Calculated properties

Compound & Space group & System & Theory & Remark & d(vac–N) for the 3 N atoms closest to the vacancy [Å] & Separation between the vacancy and its 4th closest N atom [Å] \\
\hline
wurtzite InN & P63mc & vacancy on In's site, charge -3 & r²SCAN & a lower structure may have been missed; this charge state may not be the stable one & 2.30 & 2.91 \\
GaN & - & gallium vacancies, net charge -3 e & r²SCAN & a lower structure may have been missed; this charge state may not be the stable one & 2.11 & 2.17 \\